DFT results

When an O atom (bonded to 1 In and 2 Zn; 3.63 Å from the defect) at interstitial H (charge +1; as a hydroxyl; nearest metals In at 2.6 Å, Zn at 2.7 Å, In at 2.8 Å, Ga at 3.0 Å and In at 3.1 Å) in underdense amorphous InGaZnO4 of density 5.53 g/cm³ is calculated with HSE06 on r2SCAN geometries (remark: such values missed their lab check; a learned potential made the glass; the sign means little, as η is near 1), the electric quadrupole coupling constant C_Q of the O-17 nucleus is -5.38 MHz.